## Rb2SnI6O18 [R-3, #148], at T = 300 K
r2SCAN meta-GGA results
50% quantile of the κ_L-weighted phonon frequency distribution for a 100 nm grain size: 39 cm-1
90% quantile of the κ_L-weighted phonon frequency distribution for a 100 nm grain size: 181 cm-1

## Bi2Sr2Se5 [P-3m1, #164], at T = 300 K
r2SCAN+rVV10 results
κ_lat: 2.0 W/m-K
lattice thermal conductivity κ_pure of isotopically pure material: 2.0 W/m-K
lattice thermal conductivity κ_L for 100 nm grains: 1.5 W/m-K
lattice thermal diffusivity: 1.4 mm²/s
C_V: 1.36 MJ/(m³ K)
heat-capacity-weighted phonon–phonon linewidth in per cent of frequency: 2.3

## Cu3Mn [Pm-3m, #221]
r2SCAN meta-GGA results
vibrational Helmholtz energy A_vib at 50 K: 30 meV atom⁻¹
vibrational Helmholtz energy A_vib at 100 K: 27 meV atom⁻¹
vibrational Helmholtz energy A_vib at 200 K: 9 meV atom⁻¹
vibrational Helmholtz energy A_vib at 298 K: -20 meV atom⁻¹
vibrational Helmholtz energy A_vib at 600 K: -152 meV atom⁻¹
vibrational Helmholtz energy A_vib at 1000 K: -386 meV atom⁻¹

## FeOF [Pnma], at 600 K
r2SCAN+U results
50% quantile of the κ_L-weighted phonon frequency distribution for a 100 nm grain size: 98 cm-1
90% quantile of the κ_L-weighted phonon frequency distribution for a 100 nm grain size: 398 cm-1

## ZnCaBaS3 [Cmcm, #63]
r2SCAN meta-GGA results
effective LO phonon energy ħω_LO: 30 meV

## VCaF4 [C2/c, #15], at T = 300 K
r2SCAN+U results
κ_L along a: 2.9 W/m-K
lattice thermal conductivity along [010]: 2.9 W/m-K
lattice part of the thermal conductivity along c: 3.0 W/m-K

## RuHfCa2O6 [P2_1/c, #14]
PBEsol+U results
remark: without LO-TO splitting
highest optical phonon frequency at Γ: 778 cm-1

## La2SiO7C [P-1, #2]
r2SCAN meta-GGA results
mean La on-site force constant: 192 N/m
mean Si on-site force constant: 707 N/m
mean C on-site force constant: 885 N/m
mean O on-site force constant: 311 N/m

## AuIrS2 [R-3m], at 600 K
r2SCAN meta-GGA results
50% quantile of the κ_L-weighted phonon frequency distribution for a 100 nm grain size: 91 cm-1
90% quantile of the κ_L-weighted phonon frequency distribution for a 100 nm grain size: 157 cm-1

## Zn2GeSe4 [I-42m, #121], at T = 300 K
r2SCAN meta-GGA results
κ_L along a: 5.6 W/m-K
lattice thermal conductivity along [010]: 5.6 W/m-K
lattice part of the thermal conductivity along c: 9.2 W/m-K

## 21H-SiC [P3m1, #156]
r2SCAN meta-GGA results
remark: signs depend on the cell's orientation
piezoelectric stress coefficient e15: 0.03 C/m²
piezoelectric stress coefficient e22: -0.01 C/m²
piezoelectric stress coefficient e31: 0.00 C/m²
piezoelectric stress coefficient e33: 0.02 C/m²

## B6P [R-3m, #166]
r2SCAN meta-GGA results
static ε_r: 7.6

## Ba4InTaO8 [Cmmm], holes
HSE06 + SOC results
maximum PF/τ at 300 K: 15 ×10¹⁰ W/(m K² s)
maximum PF/τ at 600 K: 28 ×10¹⁰ W/(m K² s)
maximum PF/τ at 900 K: 33 ×10¹⁰ W/(m K² s)

## NbGdBa2O6 [I4/m, #87]
r2SCAN meta-GGA results
formation energy from the elements: -3.35 eV per atom

## GaRh2La2 [Cmce, #64]
r2SCAN meta-GGA results
resistivity ρ at 300 K: 160.0 μΩ cm

## Ca2ZrWO6 [P21/c]
r2SCAN+U results
upper limit of the phonon spectrum: 778 cm-1
phonon band centre: 327 cm-1
θ_D (from mean phonon frequency): 627 K
largest phonon band gap: 75 cm-1
vibrational zero-point energy: 60.7 meV atom⁻¹
mass-specific isochoric heat capacity at 298 K: 0.441 J/g·K

## WCrBiO6 [P4_2nm, #102]
r2SCAN+U results
rms displacement of Bi along c at 298 K: 0.067 Å
298 K rms displacement ⟨u_⊥c²⟩^(1/2) of bismuth atoms: 0.086 Å
rms displacement of Cr along c at 298 K: 0.057 Å
298 K rms displacement ⟨u_⊥c²⟩^(1/2) of chromium atoms: 0.064 Å
rms displacement of W along c at 298 K: 0.053 Å
298 K rms displacement ⟨u_⊥c²⟩^(1/2) of tungsten atoms: 0.059 Å

## ordered GeSe0.5S0.5 [P2_1/m, #11]
HSE06 + SOC results
intrinsic carrier concentration at 900 K: 1.7e+16 cm^-3

## Ga2InAs3 [Cc, #9]
HSE06 + SOC results
intrinsic carrier concentration at 600 K: 8.5e+14 cm^-3
intrinsic carrier concentration at 900 K: 3.4e+16 cm^-3

## PdNiO3 [R-3, #148], at T = 300 K
r2SCAN+U results
median free path ℓ of the phonons that carry heat: 110 nm
median v_g of heat-carrying phonons: 3.5 km/s
median τ of heat-carrying phonons: 25 ps

## BeLiSb [P6_3mc, #186], conduction electrons
r2SCAN + SOC results
remark: The undoped crystal's own electrons and holes change the coefficient by 10 μV/K or more up to 10¹⁸ per cm³ at 900 K, and the second set's often at heavier doping and lower temperature too. Those values hang on the gap, and on giving electrons and holes the same relaxation time. r2SCAN usually makes a gap too narrow. HSE06 gives these bands a gap of 1.12 eV
thermopower S with 1e+18 carriers/cm³ at 600 K: -641 μV/K
thermopower S with 1e+19 carriers/cm³ at 600 K: -443 μV/K
thermopower S with 1e+20 carriers/cm³ at 600 K: -253 μV/K
thermopower S with 1e+21 carriers/cm³ at 600 K: -114 μV/K

## wurtz-stannite CdAg2GeS4
r2SCAN + SOC results
remark: The undoped crystal's own electrons and holes change the coefficient by 10 μV/K or more up to 10¹⁸ per cm³ at 900 K, and the second set's often at heavier doping and lower temperature too. Those values hang on the gap, and on giving electrons and holes the same relaxation time. r2SCAN usually makes a gap too narrow. HSE06 gives these bands a gap of 1.75 eV
undoped conductivity σ divided by scattering time τ at 600 K: 0.00015 ×10¹⁸ per Ω m s
undoped conductivity σ divided by scattering time τ at 900 K: 0.0094 ×10¹⁸ per Ω m s

## Ir3ScB [Pm-3m, #221]
r2SCAN meta-GGA results
unscreened plasma frequency: 4.1 eV
v_F,rms: 0.46 ×10⁶ m/s
spin-summed Fermi-level DOS: 0.41 per eV per atom
electron–phonon coupling constant λ: 0.38
transport e-ph coupling strength (λ_tr): 0.40
energy below which phonons contribute 50% of the transport coupling constant λ_tr: 12 meV

## Pr3Ni4Ge4 [Immm]
r2SCAN meta-GGA results
phonon energy at which the cumulative resistivity at 77 K reaches 50% of its total: 11 meV